Be3HgTe4 (P-43m)
functional: HSE06
ΔEf: -0.38 eV per atom

RaN2 (C2/c)
functional: PET-MAD-S 1.6 (machine-learned potential)
ΔEf: -0.48 eV per atom

Ca2Sn2AsP (P4mm)
functional: HSE06
remark: doubtful: it includes the strain energy of another functional's geometry
ΔEf: -0.78 eV per atom

BaMg3 (P63/mmc)
functional: r2SCAN+rVV10
ΔEf: 0.03 eV per atom

AlInSi2S6 (P312)
functional: LDA
ΔEf: -0.80 eV per atom

La2SnSe5 (Pbam)
functional: PBEsol
ΔEf: -1.45 eV per atom

FeCo3Ga4 (P4/mmm)
functional: HSE06
remark: doubtful
ΔEf: -0.14 eV per atom

MnVCo4Sn6 (Immm)
functional: SevenNet-0 (machine-learned potential)
ΔEf: -0.11 eV per atom